Calculated properties

1. TlAlPAs [No. 115]: r2SCAN enthalpy of formation -0.26 eV/atom
2. ZrSn3S6Se2 [R-3m], on the lattice of TiSn3S6Se2: LDA calculated band gap 0.29 eV
3. Sr2Hf3O8 [C2/m], at 4.5 GPa: PBEsol lowest zone-center optical phonon frequency (negative if imaginary) 86.18 1/cm, one-third of the trace of the high-frequency dielectric tensor 3.874, long-wavelength refractive index n∞ averaged over polarisation directions 1.968
4. MgSi [No. 62]: PBEsol electronic density of states near the Fermi level (within about 0.4 eV) 0.300 states/eV per atom
5. Zr6Sn2O [No. 164]: MACE-MPA-0 (machine-learned potential) lowest zone-center optical phonon frequency (negative if imaginary) 74.67 1/cm
6. anatase-type TaNO: MS0 enthalpy of formation -1.93 eV/atom
7. ZrTaAl [No. 74]: LDA V/N 18.4 Å³ per atom
8. MgCu4Sn [F-43m], -1% biaxial strain in the (001) plane: r2SCAN mass per unit volume 7.822 g/cm³, mean distance to the closest neighbouring atom 2.585 angstrom, minimum distance from Mg to its nearest neighbors 2.874 angstrom, first-shell Mg bond distance (max.) 3.014 angstrom, strain along the (001) plane normal 0.791 %
9. Ca2Mn4PbGe3 [No. 38], on the lattice of Ba2Mn4PbGe3: r2SCAN (remark: doubtful: it relaxed to a cell whose proportions differ from the given one's by over 8%) lowest zone-center optical phonon frequency (negative if imaginary) 48.57 1/cm
10. Ta2V3Nb [No. 166]: HSE12s V/N 15.6 Å³ per atom
11. Re3S5Te [No. 8]: HSE06+D3(BJ) enthalpy of formation -0.39 eV/atom
12. Cr3Bi2 [No. 166]: HSE06 V/N 18.1 Å³ per atom
13. FeRh3Al2 [P4/mmm]: PBEsol C13 171.1 GPa, C33 311.2 GPa, C44 128.4 GPa, largest atomic spin magnetic moment 3.168 μ_B, Poisson's ratio (Voigt–Reuss–Hill average) 0.296, aggregate compressional wave velocity VP 6.297 km s⁻¹
14. HfAu5Al [P4/mmm], on the lattice of HfPt5Al: HSE12s electronic density of states near the Fermi level (within about 0.2 eV) 0.467 states/eV per atom
15. ordered Hf0.8Ti0.2S1.2Se0.8 [No. 156]: HSEsol calculated band gap 0.89 eV
16. Al2C [No. 194]: HSE06+D3(BJ) (remark: without LO-TO splitting) ω_max(Γ) 719 1/cm
17. BaSr5Zr6O18 [P-6m2]: PBEsol one-third of the trace of the high-frequency dielectric tensor 4.477, long-wavelength refractive index n∞ averaged over polarisation directions 2.116, birefringence (ne − no) -0.009
18. HfTaSe2Te2 [No. 10]: r²SCAN+D3(BJ) ⟨d⟩ from the Ta site to its 6 NNs 2.740 angstrom
19. TaVSn2 [No. 107], at 3 GPa: PBEsol electronic density of states near the Fermi level (within about 0.2 eV) 0.826 states/eV per atom, mean Fermi speed 3.218 10⁵ m/s
20. Ag2TlInI4 [No. 10]: r2SCAN mass per unit volume 6.194 g/cm³, mean distance to the closest neighbouring atom 3.181 angstrom, lattice constant a 7.824 angstrom, b 4.529 angstrom, c-axis length 8.306 angstrom, cell angle beta (conventional cell) 108.3 deg
21. AlPSiSe [No. 156]: PBEsol+D3(BJ) V/N 21.1 Å³ per atom
22. Au3InBi2 [No. 139]: PBEsol enthalpy of formation -0.03 eV/atom
23. L12 Ni3Ge: rVV10 (remark: doubtful: the average over energy may be far from the value at the Fermi level itself, and can even change the other way) electronic density of states near the Fermi level (within about 0.2 eV) 0.639 states/eV per atom
24. BeCdGeTe4 [No. 82]: PBEsol B0 35 GPa